{"formula": "ordered Hf0.5Zr0.5O2", "sg": "Pc, no. 7", "case": "Ta_Hf–Al_Hf pair, modeled as an ordered alloy", "xc": "PBE0", "remark": "some electrons of Al_Hf–Ta_Hf(-4) may be the host's own; Al_Hf–Ta_Hf(-4) may not be converged; some electrons of Al_Hf–Ta_Hf(-5) may be the host's own; Al_Hf–Ta_Hf(-5) may not be converged", "charge-state transition level (4-/5-) referenced to the VBM [eV]": 5.82}